DFT results

| Formula | Space group | System | Theory | Remark | ⁹¹Zr anisotropic hyperfine coupling constant b (A∥ = a + 2b) [MHz] |
|---|---|---|---|---|---|
| monoclinic ZrO2 | No. 14 | vacancy–magnesium defect pair (V_O–Mg_Zr), charge -1, spin 1/2, on the O site with 3 Zr at a mean 2.09 Å, about C1 symmetry, nucleus: Zr with 7 O at 2.06 to 2.27 Å, 3.4 Å from the atom with the most spin | DD-PBE0 on HSE06 geometries | hardly checked against measurements for such a metal; the orbital term is left out, and may be large; the isotropic part lacks core polarization | 0.50 |